DFT results

formula & space group & case & functional & result \\
\hline
HfVS4 (hafnium vanadium sulfide) & P-3m1 & -2% (0001) biaxial strain & PBE+D3(BJ) & density of states within about 0.4 eV of the Fermi level 0.386 states/eV per atom; spin polarisation near the Fermi level 52.29 %; largest spin moment on one atom 1.035 μB; mean in-plane stress, positive in tension -3.470 GPa \\
KAlSiO4 & P31c & -3% biaxial strain in the (0001) plane, other dimensions held & PET-OMat-S (machine-learned potential) & energy relative to the unstrained cell 11.58 meV/atom; mean in-plane stress, positive in tension -4.430 GPa \\
CdZnSSe & R3m & -0.5% (0001) biaxial strain & PET-OMat-S (machine-learned potential) & volume 24.7 Å³/atom \\
Tl3SbO3 & R3m & - & DFT-PBEsol & hole mass (harmonic mean over directions) 0.838 m_e; elastic constant C11 27.55 GPa; elastic constant C12 24.09 GPa; elastic constant C13 13.53 GPa; elastic constant C33 50.56 GPa \\